crystal  case  theory  remark  reduction of the lattice thermal conductivity at 300 K [%]  added thermal resistivity at 300 K [m K/kW]
3C-silicon carbide  In(Si) defect, 1×10²⁰ cm⁻³ of defects in the -1 charge state, neglecting phonon-carrier scattering  PBEsol (partly with r2SCAN force constants) + T-matrix and Boltzmann transport  the same calculation in r2SCAN missed its lab check on dopants that give free carriers; the defect's scattering is probably a little low; may not be converged in the phonon mesh; from a small supercell, whose images affect the defect strongly  60  3.1
sapphire (alumina)  Sb(Al) defect, off-centre Sb configuration, q = -2, n_def = 1 × 10^20 cm^-3, phonon–electron scattering omitted, directional avg.  PBEsol (partly with r2SCAN force constants) + T-matrix and Boltzmann transport  the same calculation in r2SCAN missed its lab check on dopants that give free carriers; the defect's scattering is probably a little low; may not be converged in the phonon mesh; the change in the bonds probably reaches beyond the atoms calculated  39  17
aluminum nitride  W(i) defect, neutral defects, 1 × 10²⁰ cm⁻³, directionally averaged  r2SCAN + T-matrix and Boltzmann transport  this method missed its lab check  77  9.5
cubic diamond (carbon)  S(C) defect, charge state +1, 1 unpaired electron, free-carrier scattering neglected, defect concentration 1 × 10²⁰ cm⁻³  PBEsol (partly with r2SCAN force constants) + T-matrix and Boltzmann transport  the same calculation in r2SCAN missed its lab check on dopants that give free carriers; leaves out scattering by the defect's spin or reorientation; from a small supercell, whose images affect the defect strongly; the force constants are rough  77  1.5